compound, space group, system, functional, remark, result
gaseous TiF2(NH2), -, name: amidodifluorotitanium, B2GP-PLYP-D3(BJ)//ωB97X-D3(BJ), not checked against measurements; a ground state's spin is unsure, adiabatic electron affinity 0.39 eV; vertical detachment energy of the anion 0.81 eV
"Si(100)-(2×1), with one OH and one H on each dimer, and every OH on the same side of the row", -, "N atom (in C2H6N; bonded to 2 C, and to Si of the surface) of reacted Sn(NMe2)4 (split into C6H19N3Sn (with H from the slab, on Si) and C2H6N (on Si)), coverage 0.85 per nm²", PBEsol ΔSCF on r2SCAN+rVV10 geometries, not checked against measurements; other products may be lower, N 1s core-level shift relative to N bonded to 2 C and Sn in gas-phase Sn(NMe2)4 -0.53 eV
CH₂C(O)CHCC on the Sc/Si-terminated ScSi(010) surface (c < a < b setting), -, -, r2SCAN+rVV10//rev-vdW-DF2, the same calculation in rev-vdW-DF2 missed its lab check, "ΔEf (vs. CH₄(g), H₂O(g), H₂(g)) 5.79 eV"
alpha-Al2O3, R-3c, "Ca on Al's site, charge -1, no free-carrier scattering, 1e20 defects/cm³, averaged over directions", HSE06 (partly with r2SCAN force constants) + T-matrix and Boltzmann transport, the same calculation in r2SCAN missed its lab check on dopants that give free carriers; the defect's scattering is probably a little low, reduction in lattice thermal conductivity at 300 K 19 %; thermal resistivity increment ΔW (300 K) 6.2 m K/kW
pristine (0001) facet of Ru, -, "ordered monolayer of the phosphonic acid C6H7O3P (R-PO(OH)2 → RPO3* + H2, R = phenyl), packing density 4.54 molecules/nm², 2 per supercell", optB88-vdW on rev-vdW-DF2 geometries, not checked against measurements, "ΔE_rxn per molecule (vs uncoated surface + gas, negative if favourable) -2.48 eV"
Mo(110) with a terrace Br coverage of 3.6 nm⁻², -, "etch step *MoBr3 + *Br → MoBr4(g) (the Mo is an adatom, and takes Br from the terrace), periodic surface cell, 1.12 nm² in area", r2SCAN+rVV10, the initial surface has a lower form; the open-shell product is less sure, ZPE(separated products) − ZPE(reactants) -0.03 eV
Si-for-Ni substitution at the (011) twin boundary of MnP-structure NiSi, -, with 3.01 solute atoms per square nanometre, PBEsol + Landauer transport, the same calculation in r2SCAN missed its lab check on pure metals' clean boundaries; may not be converged, "change in specific resistance relative to the clean grain boundary 0.23 fΩ m²; resistance–area product (RA) 2.01 fΩ m²; ⟨R⟩, average electron reflection probability 53.4 %; Landauer G/A 0.2658 ×10¹⁵ S/m²"
non-crystalline SiO₂ with 4.1 surface OH groups per square nanometer, -, "W(CO)6 adsorbed, 1.45 nm² of surface per supercell", transition-state theory on rev-vdW-DF2//r2SCAN+rVV10, not checked against measurements; one patch of a glass that a learned potential made; the slab has a lower form, Arrhenius Ea for molecular desorption at 250 °C 0.53 eV; common logarithm of k_des in s⁻¹ for the molecularly adsorbed species leaving intact at 150 °C 11.3; common logarithm of k_des in s⁻¹ for the molecularly adsorbed species leaving intact at 250 °C 12.5
gas-phase reaction Nb(OiPr)5 + H2O → Nb(OH)(OiPr)4 + iPrOH, -, -, ωB97M-V//PBE0-D3(BJ), not checked against measurements, "reaction enthalpy change, ΔH_rxn (298 K) 11.6 kJ mol⁻¹; reaction Gibbs energy, ΔrG, at T = 298 K and p = 1 bar 3 kJ mol⁻¹; reaction Gibbs energy, ΔrG, at T = 500 K and p = 1 bar -6 kJ mol⁻¹; reaction Gibbs energy, ΔrG, at T = 700 K and p = 1 bar -15 kJ mol⁻¹"
bare Cu(111), -, "reaction RuO4 → RuO3* + O* at a full inhibitor layer of acetic acid (bound by AcOH → C2H3O2* + ½ H2; 6.7 per nm²), less one molecule per cell,, 1.48 nm² cell, gas at 10 Pa", transition-state theory on optB88-vdW//r2SCAN+rVV10, "not checked against measurements; the inhibitors move aside, over an unknown barrier; the product can fall back, so it assumes a further step that takes 1 s; with estimated vibrations", "log₁₀ of the net reaction rate per surface site (s⁻¹) at 150 °C, side reactions ignored -13.8; log₁₀ of the net reaction rate per surface site (s⁻¹) at 250 °C, side reactions ignored -11.0; log₁₀ of the net reaction rate per surface site (s⁻¹) at 350 °C, side reactions ignored -9.2"
gaseous PbI3, -, name: lead triiodide, ωB97M-V without VV10//ωB97X-D3(BJ), not checked against measurements, mean static electronic polarizability ⟨α⟩ 26.0 Å³
zirconium–silver neutral-atom pair in isolation, -, "head-on approach along the lowest potential curve found, at the stated c.m. energy", scalar-relativistic LDA, not checked against measurements, turning-point distance for a collision energy of 1000 eV 0.684 angstrom; turning-point distance for a collision energy of 3000 eV 0.4836 angstrom
zinc-blende InP, -, -, PBEsol (partly with r2SCAN force constants) + 3- and 4-phonon and isotope scattering, not checked against measurements, "mean phonon relaxation rate 1/τ (T = 300 K, f = 0.5 THz) 1.5 ns⁻¹; mean phonon relaxation rate 1/τ (T = 300 K, f = 1 THz) 4.6 ns⁻¹; mean phonon relaxation rate 1/τ (T = 300 K, f = 1.5 THz) 9.6 ns⁻¹; mean phonon relaxation rate 1/τ (T = 300 K, f = 2 THz) 27 ns⁻¹; mean phonon relaxation rate 1/τ (T = 300 K, f = 3 THz) 44 ns⁻¹"
"ZrO₂:Co (Pca2₁, 9.38% cation-site substitution, 4.69% of O sites vacant for charge balance)", -, "σ = 0, single SQS configuration, Zr₂₉Co₃O₆₁", PBEsol, "not checked against measurements; the gap is narrow, which makes responses unsure", average high-frequency dielectric constant ε∞ 5.61
TaN(001)/a-HfO₂/TaN(001) sandwich structure, -, interface-1, HSE06, one small model of the interface; this method failed its lab check, electron Schottky barrier height at the metal/oxide interface 1.29 eV
"freestanding (001)-oriented ZrO₂ thin film 6 cation layers thick, cut from the ferroelectric orthorhombic Pca2_1 phase", -, "polar c axis, Cl⁻ adsorption on the positive face and H⁺ adsorption on the negative face, 1 of each per 27 Å² surface cell", r2SCAN+rVV10, not checked against measurements, "polar displacement at the film center normalized to the bulk value (along the bulk polar direction) 111 %; abs. IP polar displacement, cations vs. anions, film center 0.018 angstrom; polar displacement Δz (cation minus anion) in the central layers of the slab, toward the positive surface 0.321 angstrom"
BaPd₂Sb₂, P4/nmm, -, r2SCAN, -, cell length a 4.777 angstrom; c-axis lattice parameter 10.763 angstrom
wurtzite GaN, P63mc, "Si on Ga's site next to interstitial H, charge 0, atom: Si with 1 H at 1.59 Å and 4 N at 1.82 to 1.93 Å, part of the defect", r2SCAN ΔSCF, such values missed their lab check; the frozen core may make Si's shifts 10 to 20% too large, Si 2p BE shift referenced to the silicon-on-gallium defect with charge +1 -0.78 eV; initial-state Si 2p binding-energy shift with respect to the Si_Ga defect with charge +1 -0.62 eV; final-state contribution to the Si 2p core-level shift relative to Si on the Ga site in charge state +1 -0.16 eV
gas-phase ion-pair formation e⁻ + Hf(NMe2)2(NEtMe) → Hf(NMe2)2⁻ + NEtMe⁺ (rearranged) + e⁻, -, -, B2GP-PLYP-D3(BJ)//ωB97X-D3(BJ), not checked against measurements, 0 K thermochemical threshold energy 9.00 eV
transition state of the gas-phase silylation Cu(P(CH3)3)Cp + SiH4 → Cu(P(CH3)3)(SiH3) + CpH, -, on the singlet surface, ωB97X-D3(BJ), -, magnitude of the imaginary vibrational frequency 1244 cm^-1; length of the additional Cu-H bond between the two reactants 1.71 angstrom; Cu-H MBO (additional reactant–reactant bond) 0.26; Hirshfeld charge of the first reactant fragment 0.26 e
"In-Ga-Zn oxide (amorphous, 4:2:3 metal atomic ratio)", -, "In atom (neighbours O at 2.05, 2.11, 2.12, 2.19 and 2.28 Å; nearest metal In at 3.06 Å; 4.38 Å from the defect) at an O vacancy (charge +1; the missing O was bonded to 1 In and 2 Ga; nearest metals Ga at 1.8 Å, In at 1.9 Å, Ga at 2.9 Å, In at 3.0 Å and Zn at 3.3 Å)", LAK on r2SCAN geometries, not checked against measurements; a learned potential made the glass; the isotropic part lacks core polarization; this form is never the stable one in HSE06, A_iso(¹¹⁵In) 67.4 MHz; ¹¹⁵In hyperfine coupling tensor principal component (smallest in magnitude) 64.4 MHz; principal value of A(¹¹⁵In) with the second-largest magnitude 64.8 MHz; A_max(¹¹⁵In) (hyperfine principal value of largest magnitude) 73.0 MHz
Mo(C₆H₆)₂ on Mo/N-terminated β-Mo₂N(001), -, -, rev-vdW-DF2, -, adsorption-induced change in zero-point energy -0.11 eV; net Bader charge of the adsorbate -0.59 e; work function shift on adsorption at 1 adsorbate per 1.62 nm² -0.55 eV; highest harmonic vibrational frequency of the adsorbate 3094 cm^-1
SiMe3(OMe) adsorbed on bare RuAl(110), -, "intact molecule, surface coverage 1.00 nm^-2", vdW-DF2, "the same calculation in r2SCAN+rVV10 missed its lab check; at best metastable, as a reacted form is lower in r2SCAN+rVV10", adsorption energy (negative if bound) -0.58 eV
gaseous SbH2Ph, -, name: dihydrido(phenyl)antimony, binary-encounter-Bethe (BEB) theory on Hartree-Fock orbitals with an ωB97M-V threshold, not checked against measurements, peak electron-impact TICS 17.9 Å²; electron energy at the ionization cross section maximum 67 eV